DFT results

Q: What does HSE give for MgGdAg (space group P-62m) (remark: not the ground state)?
A: The calculated energy gap is 0.0 eV.

Task: estimate the GGA-PBEsol result for the (010) surface plane of Ag2CdSiSeTe3 (space group No. 8) (13.1 Å film).
Answer: calculated energy gap 0.8 eV

Task: estimate the r2SCAN+rVV10 result for Ca3MgO8 (space group No. 148).
Answer: calculated energy gap 3.9 eV

Task: estimate the HSE result for the (001) surface of PtCu2 (space group I41/amd) (5.6 Å film).
Answer: calculated energy gap 0.0 eV

Task: estimate the HSE result for the (10-10) surface plane of IrCo4Pt (space group No. 164) (9.0 Å film).
Answer: calculated energy gap 0.0 eV

Q: What does r²SCAN give for the (010) surface plane of VRuO3 (space group No. 2) (4.2 Å film)?
A: The calculated energy gap is 0.3 eV.

Q: What does HSE give for K2CuVS4 (space group No. 70)?
A: The calculated energy gap is 2.3 eV.

Q: What does HSE give for the (10-10) surface plane of Bi (space group No. 194) (9.3 Å film)?
A: The calculated energy gap is 0.0 eV.
When Bi (phase not stated) is measured, the band gap is 0.8 eV (monolayer, planar honeycomb bonded to SiC(0001), topologically nontrivial gap).

Task: estimate the HSE result for the (11-20) surface plane of CaHSBr (space group No. 186) (4.3 Å film).
Answer: calculated energy gap 5.4 eV

Task: estimate the LDA (VWN) result for the (111) surface of PuRh3 (space group Pm-3m) (6.8 Å film).
Answer: calculated energy gap 0.0 eV
When bulk PuRh3 (AuCu3 type, Pm-3m) is measured, the band gap is 0 eV (metallic, no gap).

Q: What does HISS give for the (100) surface of Ti4MoN4 (space group I4/m) (13.2 Å film)?
A: The calculated energy gap is 0.0 eV.

Task: estimate the GW (G₀W₀@r2SCAN) result for K2RbTlCd2Si2S8 (space group P222).
Answer: calculated energy gap 4.5 eV